DFT-HSE06 predicts that B substituting for C (next to 2 Mn and 4 Nb) in NbMnC (space group Pnc2) (1 in 8) has a total magnetization of the cell of 20.49 μ_B and a maximum spin magnetic moment on a single atom of 3.106 μ_B. DFT-PBEsol gives a substitutional Ni impurity at the Cu site in 3R-copper indium oxide (1/7 substitution) a total magnetization of the cell of 1.074 μ_B and a maximum spin magnetic moment on a single atom of 0.923 μ_B. MS2 predicts that a neutral N-site vacancy (site 2 of 8) in ordered Ge1.5Si1.5N4 (space group Cc) (supercell size: 28 atoms) has a total magnetization of the cell of 1 μ_B and a maximum spin magnetic moment on a single atom of 0.209 μ_B. mBJ predicts that a neutral Mg-site vacancy (site 2 of 2) in Mg5ZnO6 (space group P31m) (supercell size: 36 atoms) has a total magnetization of the cell of 2 μ_B and a maximum spin magnetic moment on a single atom of 0.495 μ_B. vdW-DF predicts that a neutral Sc-site vacancy (site 2 of 2) in ordered Sc0.75In0.25N (space group P4/mmm) (supercell size: 32 atoms) (remark: doubtful: the moment doesn't fit the electron count, so bands are partly filled on this k-mesh) has a total magnetization of the cell of 1.134 μ_B and a maximum spin magnetic moment on a single atom of 0.214 μ_B. DFT-r2SCAN gives a neutral Ge vacancy (site 1 of 2) in HfSnGe2Si2N8 (space group P1) (28-atom cell) a total magnetization of the cell of 2 μ_B. DFT-HSE06 predicts that a neutral Sb-site vacancy in zinc blende aluminum antimonide (supercell size: 32 atoms) (remark: doubtful) has a total magnetization of the cell of 1 μ_B. WC gives F substituting for N (site 2 of 4) in TaNb6N7 (space group P-6m2) (14.3% F) (remark: doubtful) a total magnetization of the cell of 0.144 μ_B and a maximum spin magnetic moment on a single atom of 0.063 μ_B. DFT-PBEsol gives Cl substituting for O (next to 1 Hf and 1 Zr) in Ba2ZrHfO6 (space group P4/mmm) (16.7% Cl) (remark: doubtful) a total magnetization of the cell of 0.128 μ_B and a maximum spin magnetic moment on a single atom of 0.021 μ_B. DFT-r2SCAN gives a substitutional Hf impurity at the Ta site in Li5TaO5 (space group C2/m) (1/6 substitution) a total magnetization of the cell of 1 μ_B and a maximum spin magnetic moment on a single atom of 0.173 μ_B. DFT-PBE gives a neutral H-site vacancy in CsCl-type cesium hydride (supercell size: 32 atoms) a total magnetization of the cell of 1 μ_B and a maximum spin magnetic moment on a single atom of 0.008 μ_B. RPBE gives a neutral Ge-site vacancy in ordered Sn0.5Ge0.5O2 (space group Cmmm) (supercell size: 24 atoms) a total magnetization of the cell of 4 μ_B and a maximum spin magnetic moment on a single atom of 0.477 μ_B. r2SCAN+D3(BJ) predicts that a substitutional Cd impurity at the Al site (site 2 of 3) in ordered Ga0.625Al0.375Se (space group P3m1) (16.7% Cd-doped) (remark: doubtful) has a total magnetization of the cell of 0.167 μ_B and a maximum spin magnetic moment on a single atom of 0.035 μ_B. DFT-r2SCAN gives a neutral In vacancy (site 1 of 2) in InAlP2 (space group P3m1) (32-atom cell) (remark: doubtful) a total magnetization of the cell of 1.063 μ_B. DFT-PBEsol predicts that a neutral Nb vacancy in NaLiTaNbO6 (space group R3) (40-atom cell) has a total magnetization of the cell of 5 μ_B and a maximum spin magnetic moment on a single atom of 0.715 μ_B. DFT-PBE predicts that the neutral Sb self-interstitial in SbPbBiO6 (space group P312) (supercell size: 27 atoms) has a total magnetization of the cell of 0.926 μ_B and a maximum spin magnetic moment on a single atom of 0.054 μ_B. DFT-PBE predicts that a neutral H interstitial defect in CsCl-type cobalt aluminide (supercell size: 32 atoms) has a total magnetization of the cell of 0.417 μ_B and a maximum spin magnetic moment on a single atom of 0.058 μ_B. DFT-r2SCAN predicts that a substitutional N impurity at the O site (4-fold site) in M'-yttrium tantalate (space group P2/c) (12.5% N-doped) has a total magnetization of the cell of 1 μ_B. DFT-PBEsol predicts that Ge substituting for Al (site 1 of 2) in ScInAl2O6 (space group R3) (1 in 8) (remark: doubtful) has a total magnetization of the cell of 0.297 μ_B and a maximum spin magnetic moment on a single atom of 0.026 μ_B. DFT (LDA) predicts that a neutral Al-site vacancy (site 4 of 5) in ordered AlP0.2As0.8 (space group Cm) (supercell size: 30 atoms) (remark: doubtful) has a total magnetization of the cell of 0.998 μ_B. DFT-r2SCAN gives a substitutional Ga impurity at the Pb site in PbSO3 (lead sulfite) (space group P21/m) (1/6 substitution) a total magnetization of the cell of 1 μ_B and a maximum spin magnetic moment on a single atom of 0.452 μ_B. DFT-r2SCAN predicts that Si substituting for Al (4-fold site) in MgAl2O4 (space group R3m) (1 in 8) has a total magnetization of the cell of 1 μ_B and a maximum spin magnetic moment on a single atom of 0.313 μ_B. DFT-PBEsol predicts that a neutral F-site vacancy (site 1 of 5) in YLu2F9 (space group P-3m1) (supercell size: 36 atoms) (remark: doubtful) has a total magnetization of the cell of 1.004 μ_B. DFT-r2SCAN predicts that a neutral Cl-site vacancy in demicheleite-(Cl) (bismuth sulfochloride) (supercell size: 24 atoms) (remark: doubtful) has a total magnetization of the cell of 0.920 μ_B. BLYP gives a substitutional Ti impurity at the Fe site (site 2 of 2) in SrFe2P4O14 (space group P-1) (1/4 substitution) (remark: not the ground state) a total magnetization of the cell of 14 μ_B and a maximum spin magnetic moment on a single atom of 3.982 μ_B. WC predicts that a substitutional N impurity at the O site (site 2 of 2) in ScGa2AlO6 (space group R3) (16.7% N-doped) has a total magnetization of the cell of 1 μ_B and a maximum spin magnetic moment on a single atom of 0.494 μ_B. DFT-r2SCAN gives a substitutional Mn impurity at the Cr site (6-fold site) in Cr2F5 (chromium(II,III) fluoride) (space group C2/c) (1/8 substitution) a total magnetization of the cell of 29 μ_B and a maximum spin magnetic moment on a single atom of 4.564 μ_B. PW91 predicts that a neutral In-site vacancy in ordered Sc0.6In0.4N (space group C2/m) (supercell size: 30 atoms) (remark: doubtful: the moment doesn't fit the electron count, so bands are partly filled on this k-mesh) has a total magnetization of the cell of 2.119 μ_B and a maximum spin magnetic moment on a single atom of 0.249 μ_B. DFT-PBE predicts that a substitutional Cu impurity at the Zn site in ordered Mg0.75Zn0.25O (space group Pm-3m) (1/4 substitution) (remark: doubtful) has a total magnetization of the cell of 1 μ_B and a maximum spin magnetic moment on a single atom of 0.581 μ_B. revTPSS predicts that C substituting for N (site 3 of 8) in Ge2Sn3SiN8 (space group Pm) (12.5% C) has a total magnetization of the cell of 1 μ_B and a maximum spin magnetic moment on a single atom of 0.379 μ_B. WC gives a neutral In-site vacancy in ordered Sc0.5In0.5N (space group R-3m) (supercell size: 28 atoms) (remark: doubtful) a total magnetization of the cell of 0.279 μ_B and a maximum spin magnetic moment on a single atom of 0.034 μ_B. rev-vdW-DF2 gives a neutral Si-site vacancy in ordered Si0.5Ge0.5O2 (space group P-4m2) (supercell size: 24 atoms) a total magnetization of the cell of 4 μ_B and a maximum spin magnetic moment on a single atom of 0.771 μ_B.